First-principles data

tetragonal gold monoiodide (AuI) in #138 by r2SCAN+rVV10 => average on-site IFC (Au) 88 N/m, average on-site IFC (I) 86 N/m
tetragonal Ag2CdGeS4 in #121 by DFT (r2SCAN) (remark: signs depend on the cell's orientation) => r41^el 1.36 pm/V, r63^el 1.44 pm/V